Computed values

Calculations on TaGeSe2 (P-6m2) with r2SCAN meta-GGA yield a density of states within about 0.2 eV of the Fermi level of 0.420 states/eV per atom, a mean Fermi velocity of 4.625 10⁵ m/s, a Drude plasma energy (mean over directions) of 3.995 eV, a Drude plasma energy (in the basal plane) of 4.593 eV, a Drude plasma energy (along c) of 2.389 eV and a resistivity times mean free path, ρλ (mean over directions) of 17.21 10⁻¹⁶ Ω m².

With r2SCAN meta-GGA, we obtain for Zr2Cu4ZnAl (P-3m1) (on the lattice of Zr2Ni4ZnAl) a density of states within about 0.2 eV of the Fermi level of 0.440 states/eV per atom.

With r2SCAN meta-GGA, we obtain for tetragonal CoAlGe (P4/nmm) (-1% biaxial strain in the (110) plane) a density of states within about 0.2 eV of the Fermi level of 0.326 states/eV per atom, a spin polarisation near the Fermi level of 19.92 %, a largest spin moment on one atom of 0.660 μB, an energy relative to the unstrained cell of 2.686 meV/atom and a mean in-plane stress, positive in tension of -3.091 GPa.

With HSE06 hybrid DFT, we obtain for hexagonal YRh₂Zn₃ (P6/mmm) a density of states within about 0.2 eV of the Fermi level of 0.438 states/eV per atom.

With DFT (PBEsol), we obtain for orthorhombic Cs₂VI₃F (Immm) (+2% uniaxial strain along [010]) a density of states within about 0.2 eV of the Fermi level of 0.402 states/eV per atom, a spin polarisation near the Fermi level of 100 %, a largest spin moment on one atom of 2.317 μB, an energy relative to the unstrained cell of 1.419 meV/atom and a uniaxial stress, positive in tension of 0.729 GPa.

With rSCAN, we obtain for tetragonal Nb₂MoZn (P4/mmm) (-0.75% uniaxial strain along [110]) a density of states within about 0.2 eV of the Fermi level of 0.463 states/eV per atom.

With HSE06 hybrid DFT, we obtain for monoclinic ordered Pb₂Si₀.₅Ge₂.₅ (Cm) a density of states within about 0.2 eV of the Fermi level of 0.072 states/eV per atom.

Calculations on Nb2AuB2 (Cmmm) with MS0 yield a density of states within about 0.2 eV of the Fermi level of 0.332 states/eV per atom.

Calculations on Ti6Sn2O (P-3m1) with DFT (PBEsol) yield a density of states within about 0.2 eV of the Fermi level of 0.988 states/eV per atom.

With HSEsol, we obtain for orthorhombic Y₂PdCdAl₄ (Amm2) a density of states within about 0.2 eV of the Fermi level of 0.301 states/eV per atom.

With M06-SX, we obtain for TiPdNiIn (F-43m) a density of states within about 0.2 eV of the Fermi level of 0.455 states/eV per atom and a mean Fermi velocity of 6.909 10⁵ m/s.

Calculations on fluorite-type PtSn₂ (+2% biaxial strain in the (111) plane, other dimensions held) with r2SCAN meta-GGA yield a density of states within about 0.2 eV of the Fermi level of 0.335 states/eV per atom, a mean Fermi velocity of 9.223 10⁵ m/s, an energy relative to the unstrained cell of 12.29 meV/atom and a mean in-plane stress, positive in tension of 4.222 GPa.

Calculations on anti-CdCl2-type diyttrium carbide with DFT-LDA yield a density of states within about 0.2 eV of the Fermi level of 0.939 states/eV per atom and a mean Fermi velocity of 2.348 10⁵ m/s.

Calculations on tetragonal Pt₅Au (P4/mmm) (at 10 GPa) with WC yield a density of states within about 0.2 eV of the Fermi level of 1.448 states/eV per atom.

With LAK, we obtain for cubic InAl₂Sn (Fm3̄m) (remark: doubtful) a density of states within about 0.2 eV of the Fermi level of 0.412 states/eV per atom and a mean Fermi velocity of 13.55 10⁵ m/s.

Calculations on tetragonal HfPtAgCu (I4̄m2) (on the lattice of HfPtPdCu) with MVS yield a density of states within about 0.2 eV of the Fermi level of 0.408 states/eV per atom and a mean Fermi velocity of 3.370 10⁵ m/s.